DFT results

Si (silicon), C-Pt pair (C_Si–Pt_Si), charge -1, spin 1/2, about Cs symmetry, nucleus: Si with 4 Si at 2.35 to 2.37 Å, 3.8 Å from the atom with the most spin, mean of 2 alike; PBEsol on HSE06 geometries (remark: the isotropic part lacks core polarization); isotropic ²⁹Si hyperfine coupling a: -24.6 MHz; axial ²⁹Si hyperfine coupling b (A∥ = a + 2b): -2.30 MHz